DFT results

According to r2SCAN, V at the Σ5 (310)[001] symmetric tilt grain boundary in fcc Cu (one solute atom per 0.81 nm²) (remark: this method missed its lab check) has a solute segregation energy to the lowest-energy site from a substitutional site in bulk Cu (negative if bound) of -0.65 eV.